{"formula": "InGaZnO4", "sg": "P2/m", "case": "Sn on In's site next to a vacancy of Zn, with its cations ordered, on the In site with 6 O neighbours at a mean 2.19 Å, net spin 1 μB at charge 0 and 0 μB at charge -1", "xc": "DD-r²SCAN", "remark": "one charge is never the lowest (negative U); the carrier changes its orbital on the way; such barriers missed their lab check, and real ones can be far lower", "classical electron-capture energy barrier from the crossing of the configuration-coordinate curves, initial charge 0 [eV]": 0.20, "Marcus-theory energy barrier to electron capture, initial charge 0 [eV]": 0.27, "non-radiative hole-capture barrier by Marcus theory, starting from charge state -1 [eV]": 0.01}
{"formula": "amorphous SiO2 slab bearing 4.1 OH per square nanometer of surface", "case": "band of the symmetric Si-Cl stretch of Cl bonded to Si (mixed with the skeletal bend at Si bonded to C, two Cl and O; one mode per cell) at the reacting site before the step O-H* + O-Si(nPr)Cl2* → (O)2Si(nPr)Cl* + HCl (earlier: Si(nPr)Cl3 binds at O-H and loses Cl as HCl), cell area 1.5 nm²", "xc": "r²SCAN+rVV10", "remark": "one small patch, and a learned potential made the glass", "d_avg of the bonds involved in the stretching mode [Å]": 2.047, "longitudinal interatomic force constant (Cartesian IFC) of the bond [eV/Å²]": 14.4}
{"formula": "bare monoclinic HfO2(-111)", "case": "C atom (in C6H18HfN3; bonded to 3 H and N; one of 6 alike) of the adsorbed product of the step Hf(NMe2)4 → Hf(NMe2)3* + NMe2*, coverage 0.76 per nm²", "xc": "r²SCAN ΔSCF on r²SCAN+rVV10 geometries", "remark": "not checked against measurements; the product may have lower forms", "core-level shift of C 1s, referenced to C bonded to 3 H and N in isolated Hf(NMe2)4, mean of 8 such atoms [eV]": 0.07, "C 1s ΔE_i, initial-state part, relative to C bonded to 3 H and N in gaseous Hf(NMe2)4, averaged over 8 such atoms [eV]": 0.95, "ΔBE_final(C 1s) vs. gas-phase TDMAHf, C with 3 H and N neighbours, mean over 8 such atoms [eV]": -0.88}
{"formula": "MoO2Cl2 on the bare niobium (110) surface", "case": "non-dissociative adsorption, θ = 0.81 nm⁻²", "xc": "r²SCAN+rVV10", "remark": "partly dissociated, with a bond stretched by over 18%", "q_ads (Bader, net) [e]": -3.18, "adsorbate-induced work-function shift, Δφ [eV]": -0.45}